Crystal & Space group & Case & Functional & Remark & Result \\
\hline
non-crystalline In-Zn oxide of metal composition In:Zn = 1:1 & - & O atom (of a hydroxyl; neighbours Zn at 2.08 Å (which has 4 O), Zn at 2.08 Å (4 O), Zn at 2.23 Å (4 O); H at 0.971 Å; 0.97 Å from the defect) at interstitial H (charge +1; as a hydroxyl; nearest metals Zn at 2.5 Å, Zn at 2.6 Å, Zn at 2.6 Å, Zn at 2.7 Å and Zn at 2.7 Å) & HSE06 on r2SCAN geometries & such values missed their lab check; a learned potential made the glass; the structure isn't a minimum in HSE06; includes a lasting rearrangement of the glass & C_Q(¹⁷O) -5.73 MHz; quadrupolar asymmetry 0.38 \\
titanium trialuminide & I4/mmm & O$_{\mathrm{i}}$, H$_2$O and H$_2$ partial pressures of 1 bar each, compound formation neglected & r2SCAN+rVV10 on rescaled r2SCAN geometries & not checked against measurements; beyond the dilute limit, so only a formal value & log₁₀ solubility of O (O/host atomic ratio) at 100 °C -0.9; log₁₀ solubility of O (O/host atomic ratio) at 400 °C -1.2; log₁₀ solubility of O (O/host atomic ratio) at 800 °C -1.1 \\
CH$_2$(ads) on θ-CuAl$_2$(001) (Al-term., 8.2 CH$_3$/nm² preadsorbed) & - & surface cell area 1.46 nm² & rev-vdW-DF2 & the surface itself rearranges; the layer rearranges into a higher form than its reference, and a lower one may exist & closest C(ads)–Al(surf) contact 1.98 Å; maximum C-H bond length within the adsorbate 1.10 Å \\
bare RuAl(110) surface & - & N atom (bonded to 2 C and Zr, and to Al of the surface) of intact adsorbed ZrCp(NMe2)3, areal coverage of 1.00 per square nanometer & r2SCAN ΔSCF on r2SCAN+rVV10 geometries & not checked against measurements & N 1s CLS vs. N bonded to 2 C and Zr in gaseous tris(dimethylamido)cyclopentadienylzirconium(IV), aligned to the vacuum level by adding the adsorbate-free slab's work function 0.24 eV; initial-state part of the N 1s shift (relative to N bonded to 2 C and Zr in gaseous ZrCp(NMe2)3, after adding the adsorbate-free surface's work function) 2.30 eV; final-state (screening) part of the N 1s shift (relative to N bonded to 2 C and Zr in gaseous ZrCp(NMe2)3, after adding the adsorbate-free surface's work function) -2.06 eV \\
phenol adsorbed on bare CoSi2(111), ending in a Si-Co-Si trilayer & - & molecularly adsorbed at 0.91 per nm² & rev-vdW-DF2 & not checked against measurements & binding energy to the surface (negative if bound) -0.59 eV \\
a single Cu adatom at a B step (with a triangular microfacet) of Co(0001) & - & - & RPBE & the same calculation in r2SCAN+rVV10 missed its lab check on barriers; a lower route may have been missed & interlayer diffusion barrier by the exchange (push-out) mechanism, from the upper step edge 0.438 eV \\
180° polarization domain wall on (21-30) in wurtzite-structure Al$_{0.546}$Sc$_{0.454}$N & - & an IDB* broken by a kink at every 2.5 cells, which steps forward by shifting these kinks along, for one random draw of 216 sites with no configurational averaging & r2SCAN+rVV10 & - & average length of the bonds formed by Al within a ferroelectric domain 1.920 Å; average length of the bonds formed by Sc within a ferroelectric domain 2.094 Å; l$_{av}$(Al), domain wall 1.923 Å; l$_{av}$(Sc), domain wall 2.088 Å \\
gas-phase dissociative ionization e⁻ + Ir(EtCp)(C2H4) → Ir(C2H4) + EtCp⁺ + 2 e⁻ & - & - & r2SCAN-D4//ωB97X-D3(BJ) & not checked against measurements; a ground state's spin is unsure & thermochemical threshold at 0 K 11.66 eV \\
Re on W's site beside an adatom of H in free-standing monolayer 2H-WSe2 & - & - & dielectric-dependent range-separated hybrid r2SCAN & - & ground-state charge for electron chemical potential at midgap 0.00 e; maximum stable defect charge q$_{max}$ 2 e; minimum stable charge state -1 e \\
gas-phase dissociative attachment (e + HNiPr$_2$ → CH$_3$⁻ + CH$_3$CHNHCH(CH$_3$)$_2$) & - & parent molecule: diisopropylamine & ωB97M-V//ωB97X-D3(BJ) & not checked against measurements & thermochemical threshold at 0 K 3.35 eV \\
dissociative electron attachment to gas-phase Ge$_2$H$_6$ yielding H⁻ and GeH$_2$(GeH$_3$) & - & - & CCSD(T)//ωB97X-D3(BJ) & not checked against measurements & thermochemical threshold at 0 K 2.79 eV \\
H at the Σ13 (510)[001] STGB in fcc Cu & - & 0.98 nm² per solute atom & DFT-PBEsol & the same calculation in r2SCAN missed its lab check & ΔE$_{seg}$ for the lowest-energy segregation site, bulk Cu interstitial reference (negative = attractive) -0.28 eV \\
amorphous 5:1:6 indium-gallium-zinc oxide & - & Zn atom (with a share of the trapped electrons; neighbours O at 1.91, 2.00 and 2.04 Å; nearest metal In at 2.65 Å; 2.9 Å from the defect) at interstitial H (charge -1; as a hydroxyl; nearest metals Zn at 2.5 Å, In at 2.6 Å, In at 2.6 Å, Ga at 2.7 Å and Zn at 2.9 Å) & DFT (r2SCAN) & not checked against measurements; a learned potential made the glass; it may ionize in a larger cell; metals trap two of the electrons, and in HSE06 such forms are almost never as stable as charge +1; without the cell's charged background, about 0.2 eV higher per unit of positive charge; with the core hole its sign may differ & initial-state Zn 1s core-level shift (CLS) from the mean Zn binding energy in the defect-free film 0.14 eV; change in the atom's initial-state Zn 1s binding energy on introducing the defect 0.32 eV \\
tantalum–tungsten neutral-atom pair in isolation & - & unrestricted formalism, lowest electronic state obtained & scalar-relativistic r2SCAN & - & ⟨S²⟩ value at R = 1 Å 0.75; ⟨S²⟩ value at R = 1.1 Å 0.75; ⟨S²⟩ value at R = 1.2 Å 0.75; ⟨S²⟩ value at R = 1.3 Å 0.75; ⟨S²⟩ value at R = 1.4 Å 0.75; ⟨S²⟩ value at R = 1.5 Å 0.75 \\
H at an interstitial site in amorphous InGaZnO$_4$ formed by cooling at 270 K/ps & - & charge state -1, H bonded to Zn (1.70 Å) and In (1.78 Å), closest O 2.50 Å away from H & DFT (r2SCAN) & a learned potential made the glass; this method's wavenumbers just missed their lab check & highest hydrogen mode frequency, harmonic 1777 cm⁻¹; Bader charge of the hydrogen atom -0.42 e \\
amorphous silicon oxycarbide with 9% C and no H (modelled as Si42C10O64) & - & one triplet O2 molecule, at one cell's lowest site, centred 3.1 Å from the nearest atom of the undisturbed glass, closest contact O to O 3.02 Å & r2SCAN on r2SCAN+rVV10 geometries & not checked against measurements; the glass is a bond-switching model; the search can miss sites where the gas takes an electron or reacts & incorporation energy E$_{inc}$ (free-gas reference, negative means bound) -0.09 eV \\
gaseous Cu(CO)2 & - & name: dicarbonylcopper & ωB97M-V//ωB97X-D3(BJ) & - & C(2p) character of the attached electron's orbital at the anion's equilibrium geometry 61 %; O(2p) character of the attached electron's orbital at the anion's equilibrium geometry 22 %; fraction of the excess-electron orbital not spanned by the occupied free-atom shells at the anion equilibrium geometry 17 %; RMS orbital radius of the additional electron in the relaxed negative ion 2.3 Å \\
gaseous MoHCl3(thf)2 & - & thf: tetrahydrofuran & ωB97M(2)//PBE0-D3(BJ) & - & broken-symmetry singlet–triplet energy difference, E(BS singlet) − E(triplet) 42.0 kJ/mol \\
elementary step CCCCC* + * → CCC* + C2* on Rh(111) & - & - & RPBE//rev-vdW-DF2 & not checked against measurements & ΔE$_{rxn}$ (species adsorbed separately) 0.16 eV \\
clean Ni(111) & - & ordered monolayer of the thiol C2H6S (R-SH → RS* + ½ H2, R = ethyl), 4.81 molecules/nm², 1 per cell & rev-vdW-DF2 & not checked against measurements & energy of reaction per attached molecule starting from the unfunctionalised substrate and the gas (negative if downhill) -1.75 eV; area-normalized reaction energy with respect to the uncoated substrate and the vapor (negative values favorable) -8.4 eV/nm²; WF of the uncoated surface 5.37 eV \\
H$_2$ adsorbed on RhSi(011) (MnP type, b < a < c setting) with Si termination & - & - & rev-vdW-DF2 & - & ΔZPE of adsorption 0.04 eV; net Bader charge of the adsorbate -0.01 e; Δφ on adsorption at 1.58 nm² per adsorbate 0.00 eV; ω$_{max}$ of the adsorbate (harmonic) 4259 cm⁻¹ \\
gas-phase reaction Sn(OMe)4 + NH3 → Sn(NH2)(OMe)3 + MeOH & - & - & PBE0-D3(BJ) & not checked against measurements & ΔH(298 K) of reaction 12.1 kJ/mol; reaction entropy at a temperature of 298 K and a pressure of 1 bar 25 J/(mol K) \\
InF$_3$(01-12) surface & - & reaction In(hfac)* + F* + Hhfac(g) → In(hfac)2* + HF(g) at a top In atom (originally bonded to 6 F), 1.17 nm² surface cell & ωB97M-V//r2SCAN+rVV10 & not checked against measurements; a state may be metastable; crowded by its periodic images & ligand-uptake reaction energy 0.37 eV \\
the reaction SiCl3N(C(CH3)(NCH(CH3)2))(CH(CH3)2)* → SiCl2N(C(CH3)(NCH(CH3)2))(CH(CH3)2)* + Cl* on Ni/Si-terminated NiSi(111) & - & - & harmonic transition-state theory on r2SCAN+rVV10//rev-vdW-DF2 & the same calculation in rev-vdW-DF2 missed its lab check on barriers; a lower, chelated state may have been missed & log10 k$_{fwd}$ (s⁻¹) at 200 °C 6.3; log10 k$_{fwd}$ (s⁻¹) at 300 °C 7.4; log10 k$_{fwd}$ (s⁻¹) at 400 °C 8.1 \\
SiH$_3$ elimination from gaseous Sb(SiH$_3$)$_2$⁺ yielding Sb(SiH$_3$)⁺ & - & - & ωB97M-V//ωB97X-D3(BJ) & not checked against measurements & 0 K dissociation energy 2.62 eV \\
AlN (wurtzite), Ca content 16.7% and Hf content 16.7% of cation sites & - & (0001) layer biaxially strained by +3%, one quasi-random Al$_{32}$Ca$_8$Hf$_8$N$_{48}$ structure, one polar domain & r2SCAN+rVV10 & - & electronic (clamped-ion) part of the piezoelectric coefficient e33 -0.33 C/m²; e33 − e33^(0), with e33^(0) the clamped-ion term 2.87 C/m²; clamped-ion elastic modulus C33 344 GPa \\
the gas-phase dissociative electron attachment e⁻ + AlH2Et → AlHEt + H⁻ & - & - & r2SCAN-D4//ωB97X-D3(BJ) & not checked against measurements & thermochemical threshold at 0 K 2.74 eV \\
hydrolytic cleavage of the gallium–arsenic bond of the GaAs model compound Ga(OH)$_2$(H$_2$O)-AsH$_2$ by H$_3$O⁺ in aqueous acid & - & 6 additional explicit water molecules, 1 M etchant, hydrolysis & ωB97M-V/SMD//B3LYP-D4 & this method missed its lab check; includes the metal's uptake of water; the metal may hold too few waters & reactant complex (RC) electronic energy relative to infinitely separated reactants -103.6 kJ/mol; electronic energy of the first transition state relative to the separated reactants (3 H transfers) -16.9 kJ/mol; electronic energy of the intermediate relative to the separated reactants (with the bond whole and no new group other than water on the metal) -75.9 kJ/mol; electronic energy ΔE of the second TS (rupture of the Ga–As bond) measured from the separated reactants -74.8 kJ/mol; electronic energy ΔE of the product complex referenced to the free reactants -75.9 kJ/mol \\
the coincidence interface of Ir(111) with Si-terminated 3C-SiC(111) & - & matched at 4:3 surface cells, rotated by 30°, SiC strained by 1.9% and 1.9% & DFT-PBEsol & the same calculation in r2SCAN missed its lab check; an idealized interface & interfacial work of adhesion 4.77 J m⁻² \\
F-terminated amorphous Al$_2$O$_3$ (7.2 F nm⁻²) & - & surface Al atom (bonded to 3 O and F; 1.7 Å below the adsorbate-free surface's top heavy atom) beside reacted InMe3 (split into C2H6In (on F) and CH3 (on Al)), areal coverage of 0.90 per square nanometer & r2SCAN on r2SCAN+rVV10 geometries & one small patch, and a learned potential made the glass; the surface is metastable, as it has a lower form; other products may be lower & net Bader charge of the aluminum atom in the ground state 2.49 e; Bader charge on core-ionised Al, counting the hole's positive charge 2.98 e \\
clean Mo(110) & - & F atom (bonded to 3 Mo of the surface; one of 2 alike) of reacted MoF6 (split into F4Mo (on Mo) and 2 × F (on Mo)), areal coverage of 0.89 per square nanometer & r2SCAN ΔSCF on r2SCAN+rVV10 geometries & not checked against measurements; other products may be lower & F 1s XPS chemical shift referenced to F bonded to Mo in the free MoF$_6$ molecule after addition of the adsorbate-free surface's work function -3.86 eV; ΔBE_initial(F 1s) vs. F bonded to Mo in MoF$_6$(g), with Φ of the adsorbate-free surface added -0.95 eV; final-state component ΔE$_{final}$ of the F 1s shift from F bonded to Mo in MoF$_6$ gas, after addition of the work function of the surface without adsorbate -2.91 eV \\
gas-phase ion-pair dissociation e⁻ + AsOBr → AsBr⁺ + O⁻ + e⁻ & - & - & B2GP-PLYP-D3(BJ)//ωB97X-D3(BJ) & not checked against measurements & thermochemical threshold at 0 K 12.46 eV \\